Compound & Functional & Remark & Allen-Feldman thermal conductivity at 100 K [W/(m·K)] & Allen-Feldman thermal conductivity at 150 K [W/(m·K)] & Allen-Feldman thermal conductivity at 200 K [W/(m·K)] & Allen-Feldman thermal conductivity at 250 K [W/(m·K)] & Allen-Feldman thermal conductivity at 400 K [W/(m·K)] & Allen-Feldman thermal conductivity at 500 K [W/(m·K)] \\
\hline
amorphous silicon magnesium oxynitride (Si0.95Mg0.05O1.593N0.238) & r²SCAN+rVV10 & a learned potential made the glass; the cells have voids; this method failed its lab check; its conductivities tend to be low & 0.453 & 0.652 & 0.793 & 0.896 & 1.08 & 1.15 \\